We ran DD-RSH-CAM on Se substituting for N in RuCd2C6N6 (P-31m) (1 in 18) (remark: doubtful) and found that its calculated width of the largest electronic gap close to EF is 2.984 eV. We ran rev-vdW-DF2 on NbMoS4 (Cm) and found that its near-Fermi-level density of states (DOS, window half-width ≈ 0.2 eV) is 0.552 states/eV per atom. We ran vdW-DF-C09 on a (010)-oriented surface of BaPtZn3 (Cmc21) (film 6.0 angstroms in thickness) (remark: doubtful: it includes the strain energy of another functional's geometry) and found that its surface energy per unit area is 1.11 J m-2. We ran vdW-DF2 on gallium replacing gold (Ga_Au) in ScCo4Au (F-43m) (1 in every 4 substituted) (remark: doubtful) and found that its net μ_spin per cell is 20.48 μ_B. When strontium replacing barium (Sr_Ba) in BaMg2Ga6 (Immm) (1 in every 4 substituted) is calculated with WC (remark: doubtful: it includes the strain energy of another functional's geometry), the ΔE_sub is 0.13 eV. When MgCd8 (I4/mmm) is calculated with r2SCAN, the near-Fermi-level density of states (DOS, window half-width ≈ 0.4 eV) is 0.343 states/eV per atom. When neutral hydrogen in an interstitial position (H_i) in VPt14Ni (P4/mmm) (32-atom simulation cell, with respect to the elemental phases) is calculated with r2SCAN, the defect formation energy is 0.55 eV. When the (101) surface of Ni4Zn (I4/m) (8.9 Å film) is calculated with r2SCAN, the workfunction is 4.27 eV. We ran optPBE-vdW on La8SiBi5 (I-4) and found that its near-Fermi-level density of states (DOS, window half-width ≈ 0.4 eV) is 0.961 states/eV per atom. When platinum replacing palladium (Pt_Pd) in TaPd (P4/nmm) (1 in every 16 substituted) is calculated with r2SCAN+rVV10, the ΔE_sub is -0.68 eV. When Mn2CoAl (P4mm) is calculated with PBEsol (remark: doubtful), the bulk modulus K is 192 GPa. We ran PBEsol on a neutral Zr-on-Ta antisite in ZrTaIr2 (P4/mmm) (32-atom cell) and found that its near-Fermi-level density of states (DOS, window half-width ≈ 0.4 eV) is 0.773 states/eV per atom.